Calculated properties

t-phase Hf0.75Zr0.25O2 (P42/nmc) with 12.5% Ga (cation-site basis) and 3.12% compensating O vacancies (O-site basis), cell and ions relaxed to zero stress, single Hf21Zr7Ga4O62 SQS cell by r²SCAN+rVV10 (remark: the tetragonal cell is distorted, and is tetragonal only on average) => Ga effective coordination number 4.4, average bond length of Ga 1.912 Å, Hf effective coordination number 6.6, average bond length of Hf 2.129 Å, Zr effective coordination number 6.7, average bond length of Zr 2.144 Å